DFT results

[PET-OMAD-S (machine-learned potential)] monoclinic ordered CdSe0.25Te0.75 in Pm, -1.5% (001) biaxial strain, out-of-plane dimension fixed: energy relative to the unstrained cell = 4.495 meV/atom, mean in-plane stress, positive in tension = -1.523 GPa
[DFT-PBEsol] CuHg2GaTe3S in Cm, +2.4% biaxial strain in the (001) plane: energy relative to the unstrained cell = 5.048 meV/atom, mean in-plane stress, positive in tension = 1.177 GPa
[r²SCAN+rVV10] 2H-MoTe2, -1% biaxial strain parallel to (0001): energy relative to the unstrained cell = 2.696 meV/atom, mean in-plane stress, positive in tension = -1.595 GPa
[PET-OMAD-S (machine-learned potential)] rhombohedral InCu2Sn4 in R-3m, +2% (11-20) biaxial strain, out-of-plane dimension fixed: energy relative to the unstrained cell = 6.373 meV/atom, mean in-plane stress, positive in tension = 2.157 GPa
[DFT-r2SCAN] HfSn2O6 in P-31m, +2.4% uniaxial strain along [0001], other dimensions held: energy relative to the unstrained cell = 5.303 meV/atom, uniaxial stress, positive in tension = 5.795 GPa
[CHGNet 0.3.0 (machine-learned potential)] tetragonal NbAs in I41md, -1% biaxial strain parallel to (110): energy relative to the unstrained cell = 1.691 meV/atom, mean in-plane stress, positive in tension = -1.500 GPa
[SCAN+rVV10] layered LiCoO2 in R-3m, +3.6% strain applied along the [1-100] axis: energy relative to the unstrained cell = 11.41 meV/atom, uniaxial stress, positive in tension = 13.15 GPa
[DFT-r2SCAN] Ta2O5 in Cmmm, +2% biaxial strain in the (001) plane: energy relative to the unstrained cell = 19.59 meV/atom, mean in-plane stress, positive in tension = 10.83 GPa
[SevenNet-l3i5 (machine-learned potential)] monoclinic Cs2OsO2F4 in C2/m, +1.2% strain applied along the [001] axis: energy relative to the unstrained cell = 0.132 meV/atom, uniaxial stress, positive in tension = 0.172 GPa
[PET-MAD-S 1.6 (machine-learned potential)] monoclinic NaGaAs in C2/m, shear strain of +3.38% between the [001] and [010] directions: energy relative to the unstrained cell = 1.137 meV/atom, shear stress = 0.479 GPa
[DFT-PBEsol] half-Heusler TaRhSn, +4.5% (001) biaxial strain, out-of-plane dimension fixed: energy relative to the unstrained cell = 86.79 meV/atom, mean in-plane stress, positive in tension = 14.71 GPa
[DFT-r2SCAN] LaCuS2 in P3m1, +2.25% shear strain between [0001] and [1-100]: energy relative to the unstrained cell = 0.788 meV/atom, shear stress = 0.504 GPa
[MACE-MPA-0 (machine-learned potential)] trigonal MgZn5S3Se3 in P3m1, -1.2% biaxial strain parallel to (0001): energy relative to the unstrained cell = 2.496 meV/atom, mean in-plane stress, positive in tension = -1.503 GPa
[DFT-PBEsol] monoclinic Mg3Te2S in Cc, -1.5% biaxial strain parallel to (001): energy relative to the unstrained cell = 3.045 meV/atom, mean in-plane stress, positive in tension = -1.125 GPa
[PET-OMat-S (machine-learned potential)] triclinic FeN4 in P-1, -2% biaxial strain parallel to (001): energy relative to the unstrained cell = 12.30 meV/atom, mean in-plane stress, positive in tension = -13.88 GPa
[PBEsol+D3(BJ)] tetragonal Sr2IrH5 in I4mm, +1.2% strain applied along the [001] axis: energy relative to the unstrained cell = 0.505 meV/atom, uniaxial stress, positive in tension = 1.048 GPa